Simulation summary

Mn2FeCo [R3m], (11-20) surface, 6.1 Å film
functional: DFT-r2SCAN
remark: doubtful
WF: 3.8 eV

HfPtPd₂ [I4/mmm, no. 139], (100)-oriented surface, 9.9 Å film
functional: HSE12s
WF: 4.3 eV

Ca₃Pd₄Bi₂ [C2/m, no. 12], (110)-oriented surface, 8.4 Å film
functional: EV93
WF: 3.1 eV

NbSn₃S₈, point defect Ta_{Nb} in a sheet, 1 in 4
functional: DFT-r2SCAN
WF: 5.7 eV

IrCo₄Al₅ [Cmmm, no. 65], (010)-oriented surface, 10.1 Å film
functional: DFT-r2SCAN
WF: 4.9 eV

Ti₂VCN₂ [I4/mmm, no. 139], (001)-oriented surface, 12.7 Å film
functional: DFT-r2SCAN
WF: 3.0 eV

MgSc2Ni [P4/mmm], (110) surface, 9.0 Å film
functional: r2SCAN+rVV10
WF: 3.5 eV

Y₂ZrN₃ [P3̄m1, no. 164], (101̄0)-oriented surface, 5.8 Å film
functional: vdW-DF3-opt2
WF: 3.4 eV

FeCoPt [P6̄m2, no. 187], (112̄0)-oriented surface, 6.1 Å film
functional: DFT-PBEsol
WF: 5.0 eV

CuGeP₂, slab model of the (110) surface, about 8 Å thick (on the ordered crystal's own axes)
functional: DFT-r2SCAN
WF: 5.1 eV

CaZrIr2 [P4/mmm], (110) surface, 9.1 Å film
functional: DFT-HSE06
WF: 3.8 eV

Nb₄GaGe [P4/mcc, no. 124], (101)-oriented surface, 4.0 Å film
functional: DFT-PBEsol
WF: 4.3 eV